At the r²SCAN+rVV10 level, Pb5S2Br6 (space group C2/m) shows a hole mass (along a) of 0.88 m_e, a hole mass (along b) of 1.9 m_e and a hole mass (normal to the ab plane) of 36 m_e.

According to r²SCAN+U, monoclinic Cs2UBr5F (space group Cm, No. 8) has a hole mass (along b) of 7.5 m_e and a hole mass (at 12° from a) of 27 m_e.

At the r²SCAN level, tetragonal NaNdCu2F8 (space group I422, No. 97) shows a hole mass (in the ab plane) of 27 m_e.

At the r²SCAN level, tetragonal NaGdCu2F8 (space group I422, No. 97) shows a hole mass (in the ab plane) of 19 m_e.

According to r²SCAN, trigonal K3LaBi2O6 (space group P-3m1, No. 164) has a hole mass (in the ab plane) of 3.1 m_e and a hole mass (along c) of 5.2 m_e.

According to r²SCAN+rVV10, monoclinic Rb3La2PuS6 (space group C2/m, No. 12) has a hole mass (along a) of 46 m_e.

According to r²SCAN+rVV10, monoclinic HgTcF6 (space group C2/m, No. 12) has a hole mass (along a) of 9.6 m_e.

At the r²SCAN+rVV10 level, CH3NH3SnI3 (space group Pm) shows a hole mass (along b) of 0.060 m_e, a hole mass (at 6° from [10−1]) of 0.072 m_e and a hole mass (at 6° from [101]) of 0.11 m_e.